Formula	Space group	Method	Result
Mg₂Ag₈Sn	No. 12	r2SCAN	L* (CIELAB colour) 88; a* 3; color parameter b* 2; C* value in CIELAB color space 4
NaTl₂NbSe₄	No. 82	r²SCAN+rVV10 shifted to the HSE06 gap	long-wavelength index of refraction 2.60; ion-clamped dielectric constant 6.77; n at 589 nm 2.98; static electronic birefringence 0.015; optical birefringence at 589 nm 0.050; direct absorption edge (α = 1 μm⁻¹) 2.51 eV